DFT results

HSE06 ΔSCF on r2SCAN+rVV10 geometries predicts that a surface Hf atom (bonded to 6 O, and to F of the adsorbate; 1.6 Å below the adsorbate-free surface's top heavy atom) beside intact adsorbed SiMe3F on hydroxylated monoclinic HfO2(-111), with 2.3 terminal OH and 2.3 bridging OH per nm² (coverage 0.76 per nm²) (remark: its lab check passed, but had no case like this; its calibration, in a metal, may not carry over; at best metastable, as a reacted form is lower; less sure for a transition metal in a compound) has a Hf 4f7/2 BE (vs. E_vac of the adsorbate-free surface, one-point calibration to experiment) of 21.70 eV.